Simulation summary

Compound & Symmetry & System & Functional & Compression modulus [GPa] \\
\hline
Ir3SiGe & P2/c & 2 + 2 superlattice & PET-OMat-S (machine-learned potential) & 218 \\
NbNi3 & P63/mmc & - & SevenNet-l3i5 (machine-learned potential) & 205 \\
LiTlBr4 & C2/m & - & rev-vdW-DF2 & 17 \\
ordered CuCNSe0.5S0.5 & P3m1 & (1,1) superlattice & MACE-MPA-0 (machine-learned potential) & 46 \\
V4Pt & R-3m & - & PET-MAD-S 1.6 (machine-learned potential) & 191 \\
CaLaTeSe & P4/mmm & (1,1) superlattice & PET-OMAD-S (machine-learned potential) & 57 \\
KAlSb & C2/m & - & PET-OMAD-S (machine-learned potential) & 24 \\
Cs2MoI6 & P-3m1 & - & PET-OMat-S (machine-learned potential) & 6 \\